When NbCu2Cs3Te4I2 (space group I-42m) is calculated with r²SCAN, the magnetization M is 0.00 Bohr magnetons per atom.

When BaAg4Al4 intermetallic (space group I422) is calculated with r²SCAN, the highest Γ-point phonon frequency without LO–TO splitting is 358 cm⁻¹ and the min. optical phonon freq. is -30 cm⁻¹.

We ran r²SCAN+U on the magnesium thorium vanadium oxide MgThV2O8 (space group Pc) and found that its E_form is -2.93 eV per atom.

When Ge2As3P (space group Pmm2) (temperature: 300) is calculated with Boltzmann equation in PET-MAD, on a structure that the potential relaxed and DFT didn't, the Tr(κL)/3 at 300 K (BTE, ML interatomic potential) is 6.87 W m⁻¹ K⁻¹, the lattice thermal conductivity along the most conductive direction at 300 K from the Boltzmann transport equation with a machine-learned potential is 11.13 W m⁻¹ K⁻¹, the smallest eigenvalue of κ_lat (ML potential, phonon BTE, T = 300 K) is 0.93 W m⁻¹ K⁻¹, the anisotropy factor κ_lat(max)/κ_lat(min) at T = 300 K from the BTE with MLIP force constants is 11.95, the orientation-averaged phonon thermal conductivity at 300 K excluding phonon-isotope scattering (BTE with MLIP force constants) is 6.96 W m⁻¹ K⁻¹ and the MLIP-predicted mean relative line width of the phonon modes at 300 K from the Peierls-Boltzmann equation is 0.60 %.